Simulation summary

r2SCAN run on LaScPd6 (space group P4/mmm), neutral Sc vacancy defect, supercell of 32 atoms finished: density of states within about 0.4 eV of the Fermi level = 0.614 states/eV per atom
r2SCAN run on Co4PtNi2 (space group Cm) finished: net moment = 1.30 μB per atom